At the r²SCAN+rVV10//rev-vdW-DF2 level, CH3CHI on chd-precovered Ru(0001) (1.9 chd/nm²) (1.59 nm² cell, chd: 1,3-cyclohexadiene) (remark: the same calculation in rev-vdW-DF2 missed its lab check on clean surfaces; an adsorbed state may be short-lived) shows a formation energy (against CH4(g), HI(g) and H2(g)) of 2.31 eV. According to rev-vdW-DF2, Si(CH3)(N(CH3)2) on the (110) surface of tungsten (remark: this method missed its lab check) has a formation energy (against CH4(g), SiH4(g), NH3(g) and H2(g)) of -0.53 eV. According to HISS, interstitial O near the interface of orthorhombic Hf0.5Zr0.5O2(100) on amorphous Al2O3 (4.1 Å into the amorphous Al2O3 from interface 1, bonded to 3 Al at charge 0, bonded to 3 Al at charge -2, Fermi level at the VBM of orthorhombic Hf0.5Zr0.5O2, against O2 molecules) (remark: one site in one model; its depth differs with its charge; not checked against measurements) has a formation energy (charge -1) of 4.38 eV. At the RPBE//rev-vdW-DF2 level, adsorbed Al(CH3CH(CH2)CH3)3F on the Al–Ru-terminated (110) surface of RuAl (remark: the same calculation in rev-vdW-DF2 missed its lab check) shows a formation energy (against Al(s), CH4(g), HF(g) and H2(g)) of 9.00 eV. At the RPBE//rev-vdW-DF2 level, Ni(PF3)* on Al-terminated NiAl(100) (remark: the same calculation in rev-vdW-DF2 missed its lab check) shows a formation energy (against Ni(s), HF(g), PH3(g) and H2(g)) of -2.71 eV. According to rev-vdW-DF2, SiHCl2 adsorbed on (112)-oriented, Si-terminated tetragonal MoSi2 after prior adsorption of 8.1 Cl atoms/nm² (1.24 nm² surface supercell) (remark: this method missed its lab check on clean surfaces; the surface itself rearranges; the layer rearranges into a lower form than its reference; the layer has a lower arrangement that the search missed; may include a further rebuilding of the surface) has a formation energy (against HCl(g), SiH4(g) and H2(g)) of -0.92 eV. According to r2SCAN, F at an interstitial site in amorphous In-Zn oxide (In:Zn = 1:5 at. ratio) (site where it relaxes to a fluoride ion in the -1 charge state, d(F–Zn) = 2.12, 2.15, 2.19 Å, EF = EC, μ_F = ½E(F2)) (remark: a learned potential made the glass; not checked against measurements; one site in one model) has a formation energy (charge -1) of -3.03 eV. According to HSE06, F on O's site in amorphous Ga-Zn oxide (Ga:Zn = 1:1) (at an O site originally bonded to Ga at 1.85 Å, Ga at 1.89 Å, Zn at 1.97 Å, Fermi level at the conduction band minimum, against ½F2 and ½O2) (remark: a learned potential made the glass; not checked against measurements; one site in one model; includes a lasting rearrangement of the glass) has a formation energy (charge -1) of 0.12 eV. According to r²SCAN+rVV10//rev-vdW-DF2, Cp adsorbed on Si-terminated NiSi2(111) precovered with 5.2 CH3 per nm² (1.15 nm² surface supercell) (remark: the same calculation in rev-vdW-DF2 missed its lab check on clean surfaces) has a formation energy (against CH4(g) and H2(g)) of 6.45 eV and a change in adsorption energy from the clean surface (positive if weaker) of 0.59 eV. At the rev-vdW-DF2 level, adsorbed COOH on Rh(111) with preadsorbed PF3 at 3.0 per nm² (1.01 nm² surface supercell) (remark: this method missed its lab check on clean surfaces) shows a formation energy (against H2O(g), CH4(g) and H2(g)) of 1.09 eV and a change in adsorption energy from the clean surface (positive if weaker) of -0.07 eV. According to r2SCAN, substitutional zinc (Zn_Hf) near the interface in an amorphous HfO2-on-InGa3Zn2O8 stack, both layers amorphous (0.1 Å into the amorphous InGa3Zn2O8 from interface 1, at a site bonded to 6 O, Fermi level at the VBM of amorphous InGa3Zn2O8, against hcp Zn and hcp Hf) (remark: one site in one model; includes a wider rearrangement of the stack; not converged with the cell's size; not checked against measurements) has a formation energy (charge 0) of 8.95 eV and a formation energy (charge -1) of 9.58 eV. According to r2SCAN, the N_O defect near the interface of SiO2 with the polar faces of Al0.25Ga0.75N (5.5 Å into the amorphous SiO2 from interface 2, the N face, (000-1), of Al0.25Ga0.75N against SiO2, at a site bonded to 2 Si, Fermi level at the VBM of Al0.25Ga0.75N, against N2 molecules and O2 molecules) (remark: one site in one model; not checked against measurements) has a formation energy (charge +1) of 3.70 eV and a formation energy (charge 0) of 5.36 eV. At the optB88-vdW//rev-vdW-DF2 level, adsorbed HCOO on Ir(111) with preadsorbed CH2CHCH2 at 2.9 per nm² (1.03 nm² surface supercell) (remark: the same calculation in rev-vdW-DF2 missed its lab check on clean surfaces) shows a formation energy (against H2O(g), CH4(g) and H2(g)) of 1.00 eV and a change in adsorption energy from the clean surface (positive if weaker) of 0.01 eV. According to rev-vdW-DF2, Al(N(CH3)2)(acac) adsorbed on Al/Cu-terminated θ-CuAl2(101) (acac: acetylacetonate) (remark: this method missed its lab check) has a formation energy (against Al(s), CH4(g), H2O(g), NH3(g) and H2(g)) of 3.49 eV. At the r2SCAN level, a Si vacancy defect near the (111) Si/SiO2 interface (3.8 Å inside the Si as measured from interface 2, site with 4 bonds to Si, EF = 0 (VBM of Si), relative to elemental Si) (remark: one site in one model; not checked against measurements) shows a formation energy (charge -2) of 5.36 eV. According to r2SCAN, interstitial H near the interface of HfO2/SiO2 on Si(110) (1.8 Å into the amorphous SiO2 from interface 1, the upper (110) face of Si against SiO2, bonded to 1 O at charge +1, bonded to 1 Hf + 1 Si at charge -1, Fermi level at the VBM of Si, against H2 molecules) (remark: one site in one model; not checked against measurements) has a formation energy (charge +1) of 0.54 eV.